compound	system	method	remark	Hf 4f7/2 binding energy (referenced to the vacuum level of the adsorbate-free surface, calibrated to one measured line) [eV]
bare monoclinic HfO2(001)	surface Hf atom (bonded to 4 O, and to 2 Cl of the adsorbate; 0.8 Å below the adsorbate-free surface's top heavy atom) beside reacted TaCl5 (split into Cl4Ta (on Hf and O) and Cl (on Hf)), coverage 0.95 per nm²	r²SCAN ΔSCF on r²SCAN+rVV10 geometries	its lab check passed, but had no case like this; the surface is metastable, as it has a lower form; its calibration, in a metal, may not carry over; other products may be lower; less sure for a transition metal in a compound	22.36